First-principles data

Q: What does r²SCAN give for C3 Ti2 V2 (R3m) (biaxially strained by +2% in the (0001) plane)?
A: The lattice parameter a is 3.070 Å, the lattice parameter c is 28.16 Å, the crystallographic density Dx is 5.064 g/cm³, the mean nearest-neighbour distance is 2.066 Å, the d_min(Ti–first shell) is 2.076 Å and the distance from titanium to the furthest atom in its first coordination sphere is 2.272 Å.

Task: estimate the HSE result for Bi1 Pb1 Rb1 (P63mc).
Answer: lattice parameter a 4.709 Å, lattice parameter c 13.44 Å, crystallographic density Dx 6.453 g/cm³, mean nearest-neighbour distance 3.287 Å, d_min(Bi–first shell) 3.083 Å and distance from bismuth to the furthest atom in its first coordination sphere 3.083 Å

Task: estimate the r²SCAN result for Ge5Si3C6 (Cm) (-1% biaxial strain in the (001) plane).
Answer: lattice parameter a 23.50 Å, unit-cell parameter b 3.215 Å, lattice parameter c 4.781 Å, crystallographic density Dx 4.869 g/cm³, mean nearest-neighbour distance 1.824 Å and d_min(Ge–first shell) 1.963 Å

Q: What does r²SCAN give for Nb1 Rh5 V4 (P4/mmm)?
A: The lattice parameter a is 2.750 Å, the lattice parameter c is 18.35 Å, the crystallographic density Dx is 9.705 g/cm³ and the mean nearest-neighbour distance is 2.640 Å.